{"formula": "aluminium antimonide", "sg": "F-43m", "case": "substitutional Au on the Al site at the Sb-core 30° Shockley partial, Burgers vector 1/6⟨112⟩, line along ⟨110⟩, glide plane (111), core structure: glide set, with its core atoms paired along the line, one defect per 17.5 Å of line", "xc": "HSE06 on r²SCAN geometries", "remark": "the same calculation in r2SCAN missed its lab check in Si; includes the potential of a charged line, which depends on the cell", "binding energy to the dislocation (positive = attractive) at a Fermi level 0.14 eV above the VBM [eV]": 1.13, "binding energy to the dislocation (positive = attractive) at a Fermi level 1.01 eV above the VBM [eV]": 0.71}
{"formula": "gaseous ZrH(vinyl)3⁺", "case": "doublet, rearranged, cation of: hydridotrivinylzirconium", "xc": "ωB97X-D3(BJ)", "zero-point energy [eV]": 3.658}
{"formula": "amorphous In-Ga-Zn oxide (In:Ga:Zn = 1:4:1)", "case": "Ga atom (neighbours O at 1.83, 1.84, 1.85 and 1.89 Å; nearest metal Zn at 3.24 Å), defect-free, quenched sample 3", "xc": "r²SCAN", "remark": "not checked against measurements; a learned potential made the glass", "ΔEB(Ga 1s, initial state) with respect to the pristine-film Ga average [eV]": -0.04}
{"formula": "superlattice of alternating (110) layers of perovskite SrTiO₃ and SrZrO₃", "case": "2/2 cation-layer stacking, stress-free Pc structure", "xc": "r²SCAN+rVV10", "remark": "not checked against measurements", "relative contribution of O orbitals to the VB edge": 0.96, "Ti weight at the conduction band minimum (CBM)": 0.81, "Zr weight at the conduction band minimum (CBM)": 0.11, "O weight at the conduction band minimum (CBM)": 0.05}